Simulation summary

We ran DFT (PBEsol) on Ir substituting for Mn (next to 8 Mn) in Mn3Si (Fm-3m) (8.33% Ir) (remark: doubtful) and found that its DOS within ~0.4 eV of E_F is 0.925 states/eV per atom, its spin polarization around the Fermi energy is 51.72 %, its net μ_spin per cell is 2.296 μ_B and its largest local spin magnetic moment μ_spin is 2.263 μ_B.
We ran r2SCAN meta-GGA on Ga_Al (next to 9 Al and 3 Cu) in CoCuAl4 (P3m1, no. 156) (site fraction 1/16) and found that its substitution energy is 0.21 eV.